## CeAuBi₂ [P4/nmm, No. 129]
r²SCAN+rVV10 results
shortest Au–Bi distance: 2.97 angstrom
minimum Bi–Bi interatomic distance: 3.28 angstrom
shortest Ce–Au distance: 3.31 angstrom